Simulation summary

Calculations on F on O's site next to Nb on Zr's site in monoclinic ZrO2 (space group P21/c) (charge 0, spin 1, on the O site with 3 Zr at a mean 2.09 Å, about C1 symmetry, nucleus: Nb with 6 O at 2.09 to 2.28 Å and 1 F at 2.22 Å, part of the defect and with the most spin) with PBEsol on HSE06 geometries (remark: not checked against measurements) yield a ⁹³Nb quadrupole coupling constant e²Qq/h of -43.4 MHz. With DD-PBE0 on HSE06 geometries, we obtain for the Li-Fe pair (LiGa–FeGa) in hexagonal GaN (charge +1, spin 3, about Cs symmetry, nucleus: Ga with 4 N at 1.93 to 1.95 Å, 4.54 Å from the atom with the most spin, mean of 2 alike) (remark: may be spin-contaminated) a ⁶⁹Ga quadrupolar coupling constant CQ of 13.6 MHz and a net spin within the atom's Voronoi cell of -0.005 electrons. Calculations on solid Gd(thd)3(C7H10N2) (C7H10N2 has SMILES CN(C)c1ccncc1) (molecular crystal, space group P21, 2 formula units per primitive cell, hypothetical structure by analogy with the terbium compound) with rev-vdW-DF2 yield an average length of the Gd–O bonds of 2.316 Å, an average length of the Gd–N bonds of 2.529 Å, a closest intermolecular C···H contact of 2.68 Å, a closest intermolecular H···H contact of 2.12 Å, a closest intermolecular C···C contact of 3.39 Å and a closest intermolecular Gd···C contact of 4.27 Å. With ωB97M-V/SMD//B3LYP-D4 with no outer waters, we obtain for the aqueous ligand substitution [TaO(H3SiO4)(OH)3(H2O)]⁻ + H4SiO4 → [Ta(H3SiO4)2(OH)4]⁻ + H2O (ligand, in any protonation state: silicate) (remark: not checked against measurements, and ωB97M-V/SMD's mean absolute error on binding constants is 9.3 log units) a log10 equilibrium constant (25 °C) of 5.4 and a ΔrG° at 25 °C of -30.9 kJ/mol. Calculations on an In atom (bonded to 4 O; 2.69 Å from the defect) at interstitial H (charge -1; as a hydroxyl; nearest metals In at 2.7 Å, In at 2.8 Å, In at 2.9 Å, In at 3.2 Å and In at 3.7 Å) in glassy In2O3 with r2SCAN meta-GGA (remark: not checked against measurements; a learned potential made the glass; metals trap two of the electrons, and in HSE06 such forms are almost never as stable as charge +1; without the cell's charged background, about 0.2 eV higher per unit of positive charge; with the core hole its sign may differ) yield an initial-state chemical shift of the In 1s binding energy from its mean in the defect-free film of 0.50 eV and an In 1s BE shift (initial state only, same atom, defective minus pristine) of 0.16 eV. Calculations on a single Cr adatom at a B step (with a triangular microfacet) of Ru(0001) with DFT (PBEsol) (remark: the same calculation in r2SCAN+rVV10 missed its lab check on barriers; functionals disagree on its spin) yield an edge-diffusion activation barrier at the lower step edge (hop mechanism) of 0.231 eV and a step-descent barrier by hopping, from the upper step edge of 0.600 eV. Calculations on a Ga atom (bonded to 5 O; 3.34 Å from the defect) at interstitial H (charge -1; as a hydroxyl; nearest metals Ga at 2.4 Å, Ga at 2.5 Å, Ga at 2.7 Å, Ga at 2.8 Å and In at 3.2 Å) in amorphous In-Ga oxide (In:Ga = 1:2) with r2SCAN meta-GGA (remark: not checked against measurements; a learned potential made the glass; it may ionize in a larger cell; metals trap two of the electrons, and in HSE06 such forms are almost never as stable as charge +1; without the cell's charged background, about 0.2 eV higher per unit of positive charge; with the core hole its sign may differ) yield an initial-state chemical shift of the Ga 1s binding energy from its mean in the defect-free film of 0.18 eV and a Ga 1s BE shift (initial state only, same atom, defective minus pristine) of -0.01 eV. With r2SCAN meta-GGA, we obtain for Ag migration by the interstitial mechanism in zinc-blende GaAs (space group F-43m) (path: the lowest for long-range travel, charge +1) (remark: a rival form or path lies close; this method missed its lab check) a migration energy Em at ΔV/V0 = -1.5% (hydrostatic) of 0.296 eV, a migration energy Em at ΔV/V0 = +1.5% (hydrostatic) of 0.244 eV, a minimum hopping barrier among orientations at ε_biaxial = -2% in the (001) plane of 0.315 eV, a minimum hopping barrier among orientations at ε_biaxial = +2% in the (001) plane of 0.237 eV, a migration energy at -1% strain under uniaxial stress along [110], most favorable orientation of 0.265 eV and a migration energy at +1% strain under uniaxial stress along [110], most favorable orientation of 0.247 eV. With HSE06 on r²SCAN geometries, we obtain for an In atom (bonded to 6 O; 3.43 Å from the defect) at an O vacancy holding one H (charge +1; as H on metal; the missing O was bonded to 1 In and 2 Ga; nearest metals Ga at 1.7 Å, Ga at 2.2 Å, In at 2.3 Å, In at 3.0 Å and Zn at 3.4 Å) in non-crystalline In–Ga–Zn oxide with [In]:[Ga]:[Zn] = 2:1:1 (remark: such values missed their lab check, which had only other elements; a learned potential made the glass) a ¹¹⁵In NQCC (C_Q) of -185 MHz. Calculations on the reaction CH3CH(CH3)OH* → CH3CH(CH3)O* + H* on Mo(110) precovered with 1.8 CH2CHCHCH2 per nm² (1.12 nm² cell) with rev-vdW-DF2 (remark: this method missed its lab check on clean surfaces' barriers; the layer has a lower arrangement that the search missed; any barrier to entering the layer is left out) yield an energy of the activated complex relative to the reactant in the gas phase of -0.51 eV. With r²SCAN on r²SCAN+rVV10 geometries, we obtain for a Cl atom (bonded to Al; accepting an H bond from O; Cl-Al 2.15 Å; one of 2 alike) of intact adsorbed Al2Cl6 on hydroxyl-covered (0001) face of alpha-Al2O3 bearing 15.3 bridged OH groups per square nanometre (adsorption density 0.73 nm⁻²) (remark: partly dissociated, with a bond stretched by over 18%) a Bader atomic charge q(Cl) in the electronic ground state of -0.81 e, a Bader charge of Cl with the core hole (hole charge included) of 0.01 e, a screening electrons gained by the adsorbate with the core hole (Bader count, which overstates charge transfer) of 0.08 and a difference between the highest and lowest initial-state Cl 2p3/2 shifts of like atoms of 0.06 eV. Calculations on the reaction IrF2* + H* → IrF* + HF* on Si-terminated IrSi(011) (axes b < a < c) precovered with 10.2 F per nm² (periodic surface cell of 1.57 square nanometres) with rev-vdW-DF2 (remark: this method missed its lab check on clean surfaces' barriers; the surface itself rearranges; the layer rearranges into a lower form than its reference; an adsorbed state may be short-lived; the layer has a lower arrangement that the search missed; the search may have missed a lower arrangement of the layer; may include a further rebuilding of the surface; the top lies below the separated reactants or products) yield a transition-state energy relative to the separately adsorbed reactants of 0.63 eV. With LAK on r²SCAN geometries, we obtain for an O atom (bonded to 1 Ga and 3 Zn; 2.75 Å from the defect) at interstitial H (charge -1; as H on metal; nearest metals In at 1.8 Å, Ga at 2.2 Å, Zn at 2.6 Å, Zn at 2.7 Å and Ga at 2.9 Å) in amorphous In-Ga-Zn oxide (In:Ga:Zn = 5:1:6) (remark: such values missed their lab check; a learned potential made the glass; usually not the lowest form at this charge) a C_Q (e²qQ/h) of ¹⁷O of -2.21 MHz. With rev-vdW-DF2, we obtain for the band of the bend of CH bonded to two C and Ru (the 5th highest in wavenumber of 6 such; 2 modes per cell) at the reacting site before the step O-Ru(C5H5)(CO)2* + H2O → O-Ru(OH)(CO)2* + CpH (earlier: RuCpEt(CO)2 binds at O-H and loses Et as C2H6) on α-cristobalite SiO2(101) with 4.9 single silanols per nm² (1.6 nm² cell) (remark: such values missed their lab check in r2SCAN+rVV10) a harmonic band position averaged over modes with intensities as weights of 920 cm-1. With PBEsol on r²SCAN geometries, we obtain for Y replacing Si (YSi) in NbSi2 (space group P6222) (remark: not checked against measurements) a heat of solution of yttrium (references: bulk Y and bulk Si) of 2.97 eV. With r2SCAN meta-GGA, we obtain for an O atom (bonded to 1 Ga and 2 Zn; 3.54 Å from the defect) at an O vacancy (charge 0; the missing O was bonded to 2 Ga and 2 Zn; nearest metals Zn at 2.1 Å, Ga at 2.2 Å, Ga at 2.2 Å, Zn at 2.3 Å and Ga at 3.5 Å) in amorphous GaZnO_x (Ga/Zn = 2/1) (remark: such values missed their lab check; a learned potential made the glass) a C_Q (e²qQ/h) of ¹⁷O of 5.30 MHz and an electric field gradient asymmetry parameter of 0.83. With r²SCAN+rVV10, we obtain for wurtzite Al0.67Sc0.33N(0001) grown on Pt(111) and capped with Au(111), under short-circuit conditions (8 cation planes thick, ordered alloy with zigzag chains of the rarer cation, fcc Pt and fcc Au strained to fit the film, abrupt single-domain model) (remark: not checked against measurements) a lower principal strain of the bottom electrode to fit the film (positive if tensile) of 1.3 %, a higher principal strain of the bottom electrode to fit the film (positive if tensile) of 1.8 %, a lower principal strain of the top electrode to fit the film (positive if tensile) of -3.1 % and a higher principal strain of the top electrode to fit the film (positive if tensile) of -2.6 %. With HSE06 hybrid DFT, we obtain for S on Si's site next to Sn on Si's site in diamond cubic Si (space group Fd-3m) (charge +1, spin 1/2, about C3v symmetry, nucleus: Si with 4 Si at 2.36 Å, 5.85 Å from the atom with the most spin, mean of 3 alike) (remark: probably depends on the cell's size) a net spin within the atom's Voronoi cell of 0.005 electrons, a PAW-sphere s spin population of the atom of 0.001 electrons and a p contribution to the site's PAW-sphere spin magnetisation of 0.001 electrons. Calculations on the N-La pair (NO–LaHf) in ferroelectric orthorhombic HfO2 (charge +2, at a 3-fold site of O, C1 symmetry, local vibrational mode: the only one, mainly a stretch of O-N) with PBEsol at r²SCAN's lattice (remark: its lab check passed, but had no case like this) yield a harmonic frequency ω of 914 cm-1. Calculations on Al(hfac)Cl adsorbed on Al/Cu-terminated η2-CuAl(001) (axes b < c < a) (hfac: hexafluoroacetylacetonate) with rev-vdW-DF2 yield a shortest adsorbate-to-substrate Al–Cu bond distance of 2.35 Å, a shortest bond from adsorbate Al to surface Al of 2.88 Å, a shortest adsorbate-to-substrate O–Al bond distance of 1.91 Å, a shortest adsorbate-to-substrate C–Al bond distance of 2.16 Å, an adsorbate Al–Cl bond length of 2.11 Å and a maximum Al–O bond distance in the adsorbate of 1.88 Å. With PBEsol on rescaled r²SCAN geometries, we obtain for a free-standing 0.71 nm thick (111) film of Au (space group Fm-3m) (3 atomic planes, ordered array of 6.8 H adatoms per nm² on the upper surface, at 300 K, current flow in the [1-21] direction) (remark: not checked against measurements) a width-normalised ballistic conductance for a chemical potential shift of -0.2 eV of 6.81 G₀/nm, a width-normalised ballistic conductance for a chemical potential shift of -0.1 eV of 7.38 G₀/nm, a width-normalised ballistic conductance for a chemical potential shift of +0.1 eV of 5.88 G₀/nm and a width-normalised ballistic conductance for a chemical potential shift of +0.2 eV of 5.84 G₀/nm. Calculations on SiH2I2/Mo3Si(110) (Si termination, PF3 precoverage 3.7 nm⁻²) (periodic surface cell of 1.35 square nanometres) with r²SCAN+rVV10//rev-vdW-DF2 (remark: the same calculation in rev-vdW-DF2 missed its lab check on clean surfaces; the layer rearranges into a higher form than its reference, and a lower one may exist; an adsorbed state may be short-lived; it may split as it lands) yield a shift in adsorption energy vs. the clean surface (positive if weaker) of 0.99 eV. With HSE06 ΔSCF on r²SCAN+rVV10 geometries, we obtain for a C atom (in C5H5Ni; bonded to H and 2 C; one of 3 alike) of the adsorbed product of the step N-H* + NiCp2 → N-Ni(C5H5)* + CpH on Si3N4(0001) (β phase, NH2: 6.0 nm⁻², NH: 6.0 nm⁻²) (adsorption density 0.67 nm⁻²) (remark: not checked against measurements; the product may have lower forms) a C 1s BE shift from C with 4 bonded H neighbors in CH4 vapor of -3.64 eV. Calculations on bond scission in SiHF3* yielding SiHF2* + F* on Si-terminated HfSi(210) (axes chosen so that b < c < a) with rev-vdW-DF2 yield a breaking Si-F bond distance at the TS of 2.12 Å, a magnitude of the imaginary frequency at the transition state in the rigid-slab approximation of 117 cm-1, a net Bader charge of the adsorbate at the transition state of -1.18 e and a zero-point energy correction to the forward activation energy of -0.02 eV. Calculations on an extra Cl atom in amorphous Ru72B28 (mean over cells, most stable site half filled in equilibrium with ideal Cl2 gas) with RPBE on rescaled r²SCAN geometries (remark: not checked against measurements; a most stable site has a host atom moved to another place, and a lower one may have been missed; a site's energy may be too low, if the glass itself settled; a cell of the glass isn't fully settled; a learned potential made the glass) yield a base-10 logarithm of the gas pressure in bar at 25 °C of 86.5, a base-10 logarithm of the gas pressure in bar at 100 °C of 71.0 and a base-10 logarithm of the gas pressure in bar at 400 °C of 43.5. With r²SCAN on r²SCAN+rVV10 geometries, we obtain for a free-standing 6-cation-layer film of BCT-AlN (P42/mnm) with (100) faces (2×1 slab with H2O adsorbed on both sides, 3 per 33 Å² on each, indexed to a 5.3 × 5.3 × 3.1 Å cell) (remark: not checked against measurements) an energy with respect to bulk wurtzite (P63mc) and gas-phase H2O at 0 K of -255.3 meV per cation and an energy of the crystal that it was cut from relative to the bulk wurtzite (P63mc) phase of 63.7 meV per cation. Calculations on the etch step (*Ge)3Ge(CH3) + H2O(g) → (*Ge)2Ge(CH3)(OH) + *GeH (H2O breaking the Ge-Ge back bond) on Ge(111) with a single hydrogen atom chemisorbed on each first-layer germanium atom (lateral cell size: 1.25 nm²) with RPBE//r²SCAN+rVV10 (remark: r2SCAN+rVV10 missed its lab check on barriers) yield an activation energy from the adsorbed state of 2.44 eV, a ΔETS vs. isolated reactants of 2.48 eV, a back-reaction barrier of 0.99 eV and an overall activation barrier ΔE‡ (largest uphill difference between any state and a subsequent one) of 2.48 eV. With ωB97M-V/C-PCM//B3LYP-D4, we obtain for the aqueous cleavage of the Si-O bond of Si(OH)3-OB(OH)3⁻ (a cluster model of borosilicate glass) by H3PO4 with H3O⁺ (3 extra explicit H2O, [preassociated etchant] = 1 M, associative mechanism) (remark: this method missed its lab check) a Gibbs free energy change from the separated reactants to the product complex at 25 °C of -46.6 kJ/mol. Calculations on the RuH2(PF3)4* → RuH(PF3)4* + H* step on Al-terminated RuAl(100) at a C2H5 precoverage of 4.3 nm⁻² (periodic surface cell of 1.61 square nanometres) with harmonic transition-state theory on RPBE//rev-vdW-DF2 (remark: the program warned about an electronic state; may be too fast, as any rise to the separated fragments isn't counted) yield a log10 of the unblocked reaction probability per gas-surface encounter at 300 °C (no blocking by the layer) of -34.4. With TASK on r²SCAN geometries, we obtain for SiGe (F-43m) with 6.25% of the Si atoms replaced by V (1.5×10²¹ cm⁻³) (ordered alloy, periodic dopants in charge state q = 0, undoped lattice parameters from r2SCAN, w/o SOC) (remark: not checked against measurements) a dopant-induced shift ΔE of the lowest-lying sublevel of the majority-spin valence-band edge of -0.349 eV, a spectral weight w of the lowest-lying sublevel of the majority-spin valence-band edge of 75 %, a ΔE on doping, 2nd-lowest split VBM level (majority spin) of 1.843 eV and a share of the valence-band-edge spectral weight in its second-lowest split component (majority spin) of 15 %. With rev-vdW-DF2, we obtain for the reaction Cu(P(CH3)3)(acac)* → Cu(P(CH3)3)* + acac* on Al-terminated θ-CuAl2(001) precovered with 15.9 Al per nm² (1.83 nm² cell, acac: acetylacetonate) (remark: the saddle has no imaginary mode on a rigid slab) a breaking Cu-O bond distance at the TS of 2.44 Å, a net Bader charge of the adsorbate at the transition state of -1.62 e and a zero-point energy correction to the forward activation energy of 0.01 eV. Calculations on an O vacancy near the interface of SiO2 on Si3N4 (model 2) (within a-SiO2, 3.2 Å beyond interface 1, first shell of 2 Si) with HSE06 hybrid DFT (remark: one site in one model; one charge is only metastable; this method missed its lab check; includes rebonding) yield an energy of the vertical +1 → 0 charge transition level measured from the valence band edge of amorphous Si3N4 of 1.76 eV, a reorganization energy in the final charge state, q = +1 → 0 of 2.43 eV and a mass-weighted atomic displacement on charge capture or emission, ΔQ (+1/0) of 4.1 amu^½ Å.